{"compound": "rhombohedral Mn2Co2NiRhSn2", "space_group": "R3m", "method": "DFT-r2SCAN", "mass per unit volume [g/cm³]": 9.24, "ΔE vs. competing phases [meV/atom]": -5, "E_coh [eV per atom]": 4.36, "D(EF) [per eV per atom]": 0.19}
{"compound": "trigonal Y7Th2C3N3F6", "space_group": "P3m1", "method": "DFT-r2SCAN", "cell volume per atom [A^3/atom]": 15}
{"compound": "Li2Mg2Si3Te3Se6", "space_group": "P1", "method": "DFT-r2SCAN", "cell volume per atom [A^3/atom]": 27}
{"compound": "cubic Cs6SiTeF8", "space_group": "Fm-3m", "method": "r2SCAN+rVV10", "cell volume per atom [A^3/atom]": 25}
{"compound": "orthorhombic ordered Ba0.5Ca0.5O2", "space_group": "Pca21", "method": "DFT-r2SCAN", "ΔHf [eV per atom]": -2.1}
{"compound": "triclinic Sr15LaAcHf15O48", "space_group": "P1", "system": "compare: mixture", "method": "RPBE", "GGA-RPBE atomic volume [A^3/atom]": 14.59, "RPBE enthalpy of formation ΔHf at 0 K [eV per atom]": -3.137}
{"compound": "rhombohedral HfTe2 (hafnium ditelluride)", "space_group": "R-3m", "method": "r2SCAN+rVV10", "mass per unit volume [g/cm³]": 7.56, "ΔE vs. competing phases [meV/atom]": 12, "E_coh [eV per atom]": 4.87, "D(EF) [per eV per atom]": 0.15}
{"compound": "triclinic CsCd4Al5Te12(1-43) surface", "space_group": "P1", "method": "r2SCAN+rVV10", "remark": "a learned potential puts a cut that couldn't be used 0.08 J/m² lower", "ionization potential (semilocal DFT) [eV]": 5.56, "electron affinity (semilocal DFT) [eV]": 3.21}